{"formula": "Ba7(BO3)3(PO4)Te", "sg": "P63mc", "xc": "r2SCAN", "formation enthalpy [eV per atom]": -2.94}
{"formula": "La4 O1 Sb2", "sg": "#139", "xc": "r2SCAN+rVV10", "formation enthalpy [eV per atom]": -1.75}
{"formula": "Si1 Ta1 Te4 V3", "sg": "#40", "xc": "PBEsol", "formation enthalpy [eV per atom]": -0.49}
{"formula": "ordered Sr4SnSe1.5S0.5", "sg": "#12", "xc": "r2SCAN", "formation enthalpy [eV per atom]": -1.59}
{"formula": "NaOH·H2O", "sg": "#29", "xc": "r2SCAN+rVV10", "formation enthalpy [eV per atom]": -1.29, "experiment": "NaOH(H2O) (Pbca): formation enthalpy -732.7 kJ/mol (298 K)"}
{"formula": "CuHfNSe", "sg": "R-3m", "xc": "HSE06", "formation enthalpy [eV per atom]": -1.13}
{"formula": "Al3 Ru4 Ta1", "sg": "#229", "xc": "r2SCAN", "formation enthalpy [eV per atom]": -0.75}
{"formula": "Ge1 O6 Pb2", "sg": "#60", "xc": "r2SCAN", "formation enthalpy [eV per atom]": -1.25}
{"formula": "B3 Be1 Ni2", "sg": "#63", "xc": "r2SCAN", "formation enthalpy [eV per atom]": -0.09}
{"formula": "Ag2 F6 Te1", "sg": "#136", "xc": "r2SCAN+rVV10", "formation enthalpy [eV per atom]": -1.70}
{"formula": "MgZrSb2", "sg": "R-3m", "xc": "r2SCAN+rVV10", "formation enthalpy [eV per atom]": -0.54}
{"formula": "Cu1 La1 Te2", "sg": "#62", "xc": "r2SCAN+rVV10", "formation enthalpy [eV per atom]": -1.19}
{"formula": "zinc orthogermanate", "sg": "#122", "case": "spin polarisation off", "xc": "r2SCAN+rVV10", "formation enthalpy [eV per atom]": -1.77}
{"formula": "Cd12 H1 Li1 Te15 Zn3", "sg": "#160", "xc": "HSEsol", "formation enthalpy [eV per atom]": -0.49}
{"formula": "Al6 Ru8 Si1 Ta3", "sg": "#65", "xc": "r2SCAN", "formation enthalpy [eV per atom]": -0.74}
{"formula": "Cl3 F1 K2 Sn1", "sg": "#9", "xc": "r2SCAN", "formation enthalpy [eV per atom]": -2.03}
{"formula": "Sc3O4", "sg": "Cmcm", "xc": "r2SCAN", "formation enthalpy [eV per atom]": -3.62}
{"formula": "Ga1 In2 N3", "sg": "#36", "xc": "r2SCANh", "formation enthalpy [eV per atom]": -0.28}
{"formula": "Al3 P2 Sb1", "sg": "#9", "xc": "r2SCAN+rVV10", "formation enthalpy [eV per atom]": -0.52}
{"formula": "Ca2 Mn1 Mo7 Na1 O32 Sr5", "sg": "#3", "xc": "r2SCAN+rVV10", "formation enthalpy [eV per atom]": -2.63}
{"formula": "Ag1 Au1 Pt4", "sg": "#12", "xc": "r2SCAN", "formation enthalpy [eV per atom]": -0.01}
{"formula": "Al1 N4 Ta3", "sg": "#194", "xc": "PBEsol", "formation enthalpy [eV per atom]": -1.25}
{"formula": "Ac1 S3 Se1 Y2", "sg": "#63", "xc": "r2SCAN", "formation enthalpy [eV per atom]": -2.39}
{"formula": "Ca15 Ge9 O32", "sg": "#1", "xc": "r2SCAN", "formation enthalpy [eV per atom]": -2.70}